DFT results

Formula & Symmetry & System & Method & Result \\
\hline
ZnCo2S4 (zinc cobalt sulfide) & Fd-3m, No. 227 & Co(i)^{0} defect, 28-atom supercell, elemental reference states & MACE-MPA-0 (machine-learned potential) & ΔE_f 0.9 eV \\
TiNbCN & C2/m, No. 12 & - & r2SCAN & a-axis lattice constant 10.29 angstrom; b-axis length 3.084 angstrom; unit-cell edge length c 5.344 angstrom; D_calc 6.630 g/cm^3; avg. NN distance r_NN 2.162 angstrom; angle between the a and c axes of the conventional cell 100.0 deg \\